Simulation summary

Calculations on Cd2Zn2S3Se [Fmm2, #42] with GGA-PBEsol yield a Voigt–Reuss–Hill shear modulus of 23.33 GPa, a VRH-averaged elastic modulus E of 62.64 GPa and a Voigt-Reuss-Hill Poisson ratio ν_VRH of 0.342.

Calculations on Sc2ZrPd3 [P4/mmm, #123] with PET-OMAD-S (machine-learned potential) yield a Voigt–Reuss–Hill shear modulus of 28.41 GPa, a VRH-averaged elastic modulus E of 78.91 GPa, a c11 of 130.5 GPa, a c12 of 105.5 GPa, a c13 of 112.3 GPa and a c33 of 153.3 GPa.

With r²SCAN, we obtain for KAlTe2 [C2/c, #15] a Voigt–Reuss–Hill shear modulus of 6.98 GPa, a VRH-averaged elastic modulus E of 17.92 GPa, a Voigt-Reuss-Hill Poisson ratio ν_VRH of 0.284, a v_L (polycrystal) of 2.543 km s⁻¹, an isotropic aggregate V_S of 1.396 km s⁻¹ and a Debye temperature derived from elastic moduli of 138.8 K.

With LDA, we obtain for In2Al5P3Sb4 [R3m, #160] a Voigt–Reuss–Hill shear modulus of 31.59 GPa, a VRH-averaged elastic modulus E of 80.93 GPa, a c11 of 107.2 GPa, a c12 of 41.33 GPa and a c13 of 33.52 GPa.